Computed values

compound; symmetry; theory; heat of formation [eV/atom]
Y2AuIn; P4/mmm; PET-OMAD-S (machine-learned potential); -0.71
AgZn2BO4; I-42m, #121; DFT-PBEsol; -1.50
YAgS2; P3m1, #156; RPA@r²SCAN; -1.62
Hg2Zn3S3Te2; R3m, #160; DFT-HSE06; -0.52